Calculated properties

At the r²SCAN, for the best-conducting or the mean polarisation level, PbPd (space group P63/mmc) shows a first plasmon energy E_p (best-conducting or mean polarisation) of 8.67 eV.
At the r²SCAN level, BaY2O4 (barium yttrium oxide) (space group Pnma) shows a density of 5.77 g/cm3, a ΔE vs. competing phases of -29 meV per atom and a cohesive energy of 6.68 eV per atom.
According to r²SCAN, NiZrP (space group P63/mmc) has a fraction of incident solar radiation absorbed by a flat surface of 52 %, a plasmonic figure of merit −ε′/ε″ at 633 nm of 0.00, a reflectance (633 nm) of 44 %, a reflectivity difference ΔR between polarisations at λ = 633 nm of 6 points and an intermediate-to-maximum principal plasma frequency ratio of 0.84.
At the r²SCAN level, MoNaO3 (space group Pnma) shows a density of 4.90 g/cm3, a ΔE vs. competing phases of 6 meV per atom, a cohesive energy of 5.24 eV per atom and a density of states at the Fermi energy of 0.23 per eV per atom.
According to r²SCAN, Be3SrP3 (space group Pm-3n) has a maximum phonon frequency ω_max at the Gamma point (no NAC) of 617 cm-1, a minimum optical vibrational frequency of 59 cm-1 and a vibrational frequency of strontium moving in phase with its own copies of 64 cm-1.
According to r²SCAN, from the optical spectrum, Ca3Pd (space group Cmcm) has a conduction-electron plasma energy of 2.87 eV.
According to PBE, ZnNiNbLi (space group F-43m) has a magnetic moment of 0.0 μ_B/atom.
At the r²SCAN level, K3NaF4 (space group Pm-3m) shows a density of 2.56 g/cm3, a ΔE vs. competing phases of 58 meV per atom and a cohesive energy of 3.77 eV per atom.
According to r²SCAN, Ir15Mo3Li2 (space group Cmmm) has a R(58.4 nm) from TDDFT of 31.6 %, a R(30.4 nm) from TDDFT of 2.38 %, a TD-DFT optical penetration depth δ_p at λ = 58.4 nm of 3.8 nm and a TD-DFT optical penetration depth δ_p at λ = 30.4 nm of 10.8 nm.
At the HSE06 level, Pb2NaIO6 (space group Fm-3m) shows a theoretical direct band gap of 4.28 eV, a theoretical E_g (with SOC) of 3.86 eV, a density of 8.04 g/cm3 and a ΔE vs. competing phases of 39 meV per atom.
According to HSE06 with spin-orbit coupling, CuSbTe2 (copper antimony ditelluride) (space group P3m1) has a minimum direct gap minus fundamental gap from HSE06 with spin-orbit coupling of 0.02 eV and a HSE06 band gap reduction due to spin-orbit coupling of 0.39 eV.
At the r²SCAN level, Be3Ni4Si3 (space group P-3m1) shows an electrical resistivity due to phonon scattering at 300 K in the direction of highest conductivity, calculated with r²SCAN of 5.76 μΩ·cm, a resistivity anisotropy ρ_max/ρ_min (r2SCAN) of 1.87, a r2SCAN electron-phonon resistivity at 77 K in the Ziman approximation of 0.47 μΩ·cm, a r2SCAN phonon-limited TCR at 300 K of 0.436 % per K, a Drude relaxation time at 300 K (r2SCAN) of 23.6 fs and an unscreened plasma frequency ω_p from the r²SCAN functional of 5.51 eV.
At the r²SCAN, averaged at 300 K level, InKO2 (space group R-3m) shows a ⟨m_h*⟩ of 2.14 m_e.
According to r²SCAN, averaged at 300 K, Bi2BaO4 (space group C2/m) has a ⟨m_h*⟩ of 2.16 m_e.
According to r²SCAN, ZnIn2Br4 (space group P21) has an ion-clamped dielectric constant of 4.68.
According to r²SCAN, quasi-harmonic to first order, Pb3CaTe4 (space group Pm-3m) has a mean linear thermal expansion coefficient at 300 K from r2SCAN of 21.0 ppm/°C and a Grüneisen γ (300 K, r²SCAN) of 2.20.